{"formula": "wurtzite AlN", "sg": "P63mc", "case": "Be on Al's site next to C on N's site, charge +1, spin 1/2, about Cs symmetry, nucleus: N with 1 C at 1.53 Å, 1 Be at 1.68 Å and 2 Al at 2.02 Å, 1.53 Å from the atom with the most spin", "xc": "r2SCAN on HSE06 geometries", "remark": "this charge is never the stable one", "CQ(¹⁴N) [MHz]": 4.33, "site spin magnetisation (Voronoi-cell integration) [electrons]": 0.116}
{"formula": "hexagonal boron nitride", "case": "N_{B}-H_{i} associate, at the measured lattice, charge 0, spin 1/2, about Cs symmetry, nucleus: N with 2 N at 1.40 Å, part of the defect and with the most spin", "xc": "r2SCAN on HSE06 geometries", "CQ(¹⁴N) [MHz]": 4.56, "site spin magnetisation (Voronoi-cell integration) [electrons]": 0.649}